Crystal; Space group; Case; measured; Functional; Remark; Result
monoclinic LiH3O2; C2/m; neutral oxygen vacancy defect (4-fold site), 48-atom cell, chemical potentials of the pure elements; -; DFT (LDA); doubtful: it includes the strain energy of another functional's geometry; formation energy 4.6 eV
Sc2PtSn; -; (110) slab, thickness: approx. 9 Å, indexing: ordered cell, substitution: Hf for outermost Sc; -; DFT (r2SCAN); -; work function 4.0 eV
orthorhombic ScGaAl(010) surface; Pnma; 8.1 Å thick film; -; hybrid DFT (HSE06); -; computed band gap 0.0 eV
alpha-MoB2; P6/mmm; Ga substituting for Mo, 1 in 8; -; PBEsol+DMFT; -; "largest lasting moment of a d shell in the paramagnet 0.146 μB; largest instantaneous moment of a d shell 1.748 μB"
wurtzite MgSe; P63mc; -; MgSe (zinc blende, F-43m): band gap = 4.05 eV (300 K); DSH; -; "computed widest gap near the Fermi level 4.635 eV; computed gap between filled and empty levels 4.635 eV"
hexagonal niobium ditelluride; P-6m2; free-standing 2D crystal, 3L; -; r²SCAN+D3(BJ); -; "mean distance to the nearest neighbour 2.796 Å; height between the outermost atoms 17.34 Å; mean spacing of the layers 6.842 Å"
monoclinic Sn3TeSe3(100) surface; P21/m; 8.8 Å thick film; -; hybrid DFT (HSE06); -; work function 5.0 eV
tetragonal Co2WSi3; P-4m2; neutral cobalt-on-silicon antisite (site 2 of 3), 24-atom cell, chemical potentials of the pure elements; -; MACE-MPA-0 (machine-learned potential); -; formation energy 1.1 eV
monoclinic NbV2Cr; C2/m; -; -; DFT (PBEsol); -; "lattice constant a 5.273 Å; lattice constant b 8.493 Å; lattice constant c 2.986 Å; density 7.489 g/cm³; mean distance to the nearest neighbour 2.530 Å; mean distance from V to its 14 nearest neighbours 2.786 Å"
HfTi3N4; I4/mmm; -; -; DFT (PBEsol); -; density of states within about 0.4 eV of the Fermi level 0.421 states/eV per atom
tetragonal FrNaH2(100) surface; P4/nmm; 18.0 Å thick film; -; hybrid DFT (HSE06); -; surface energy 0.2 J/m²
rhombohedral Sc2BiS(11-20) surface; R-3m; 7.6 Å thick film; -; DFT (r2SCAN); -; surface energy 0.9 J/m²